DFT results

[vdW-DF-C09] BaPd2Al3 (P6/mmm), Ag substituting for Pd, 1 in 12 (remark: doubtful: it includes the strain energy of another functional's geometry): substitution energy E_sub = 1.0 eV
[PBEsol] Sn2Cd2Pb4AsTe7 (Cm), middle pair: defect–defect interaction energy (negative if attractive) = 0.017 eV
[r2SCAN+D4] CuAu4(001) surface (I4/mmm), 9.7 Å film: surface energy per unit area = 1.3 J/m2; vs observed: Cu0.2Au0.8 (alloy): mean surface energy = 1.14 J/m² (1123 K)
[HISS] Sr2SiO4(010) surface (Fddd), 10.2 Å film: calculated Eg (direct) = 4.669 eV
[r²SCAN] V2In2O7(110) surface (C2/m), 5.1 Å film (remark: doubtful): surface energy per unit area = 1.0 J/m2
[HSE06] CuK5Sb2 (R-3m), zinc incorporated on the copper sublattice (Zn_Cu), 1 in 4: calculated largest gap near EF = 1.150 eV, calculated HOMO-LUMO gap = 0.000 eV
[PBEsol+DMFT] delafossite CoPdO2, lithium incorporated on the cobalt sublattice (Li_Co), 1 in 7: largest persistent d-electron local moment in the paramagnet = 0.428 μ_B, largest instantaneous d-shell moment m_inst = 1.279 μ_B
[r²SCAN] GaPtGe(110) surface (F-43m), 10.5 Å film: surface energy per unit area = 1.1 J/m2
[r²SCAN] AlGa6P3As4 (Imm2): calculated largest gap near EF = 1.637 eV, calculated HOMO-LUMO gap = 1.637 eV
[r²SCAN] Ir2V (I4_1/amd): volume = 14 Å³/atom
[SCAN] LiAlPb2O6 (R3), Hg substituting for Li, 1 in 4 (remark: doubtful: it includes the strain energy of another functional's geometry): substitution energy E_sub = 4.2 eV
[r²SCAN] AlLa4SbSeS (P-1): density of states within about 0.4 eV of the Fermi energy = 0.514 states/eV per atom, energy of mixing ΔE_mix (reference states: La4AlSbSe2 and La4AlSbS2, both in space group P2/m) = 4.280 meV per atom
[PBEsol] TiCeGe (I4/mmm): net spin moment = 0.3 μB/atom
[r2SCAN+SOC] anti-CdI2-type Ti2O, aluminum incorporated on the titanium sublattice (Al_Ti), 1 in 18: substitution energy E_sub = 0.9 eV
[PBEsol] Zn4RhZr5(110) surface (P4/mmm), 4.7 Å film: work function φ = 3.9 eV
[r²SCAN] Al11NaN12 (P1), close pair (remark: doubtful: the cell, or its vacuum, may be too small for this result): defect–defect interaction energy (negative if attractive) = -0.496 eV
[r²SCAN] Ti4CSb2 (I4/mmm), (001) surface, 14.0 Å film: mean NN distance = 2.298 Å, z_max − z_min of the slab's atomic positions = 11.52 Å, shortest interatomic distance = 2.006 Å
[PBEsol] Zn4AuPt3(110) surface (P4/mmm), 10.1 Å film (remark: doubtful): density of states within about 0.2 eV of the Fermi energy = 0.390 states/eV per atom
[r²SCAN] MoWNb (C2/m): density of states within about 0.2 eV of the Fermi energy = 0.468 states/eV per atom
[HSE06] In2PtMg6 (P31m), gallium incorporated on the indium sublattice (Ga_In), 1 in 12: density of states within about 0.4 eV of the Fermi energy = 0.313 states/eV per atom
[rVV10] Pt2Sn2S3Se5 (P3m1), gallium incorporated on the platinum sublattice (Ga_Pt) (next to 6 Se), 1 in 6: a-axis lattice constant = 3.803 Å, lattice parameter c = 22.15 Å, doped-site bond distance d_avg, averaged over the 6 nearest neighbours = 2.640 Å, change in cell volume per atom = 0.182 %
[optPBE-vdW] Sn2Al3RhLa3(10-10) surface (P-62m), 12.9 Å film (remark: doubtful: it includes the strain energy of another functional's geometry): surface energy per unit area = 0.9 J/m2
[r²SCAN] Ag3RbSe2 (P-3m1): bulk modulus K = 14 GPa
[optB86b-vdW] Rh2Ta(001) surface (I4_1/amd), 12.0 Å film: density of states within about 0.2 eV of the Fermi energy = 0.588 states/eV per atom
[rev-vdW-DF2] GaAuS2(010) surface (Cc), 8.4 Å film (remark: doubtful: it includes the strain energy of another functional's geometry): surface energy per unit area = 0.4 J/m2
[r²SCAN] CoAuK2O4(010) surface (Amm2), 8.8 Å film: calculated E_gap = 0.7 eV
[PBEsol] Nb2Ti5HfN8 (I4/mmm), vanadium incorporated on the titanium sublattice (site 1 of 2), 1 in 10: density of states within about 0.4 eV of the Fermi energy = 0.459 states/eV per atom, spin polarisation in the vicinity of the Fermi level = 0.73 %, net spin magnetic moment per cell = 0.392 μ_B, maximum atom-resolved spin moment = 0.459 μ_B
[MACE-MPA-0 (machine-learned potential)] HfIn2SiO7 (Cm) (remark: doubtful: the cell and its end members may not have kept one structure): energy of mixing ΔE_mix (reference states: In2Hf2O7 and In2Si2O7, both in space group C2/m) = 4.293 meV per atom
[r²SCAN] Sn2Ta(100) surface (Fddd), 4.2 Å film: work function φ = 4.2 eV
[LDA] GaRuMnTa(110) surface (F-43m), 4.3 Å film: density of states within about 0.2 eV of the Fermi energy = 0.957 states/eV per atom, spin polarisation in the vicinity of the Fermi level = -43.70 %, maximum atom-resolved spin moment = 2.138 μ_B
[r²SCAN] Cu2Ag7 (P-3m1): volume = 16 Å³/atom
[r²SCAN] Al3InAs3Sb(11-20) surface (P3m1), 4.2 Å film: valence band maximum below the vacuum level = 5.7 eV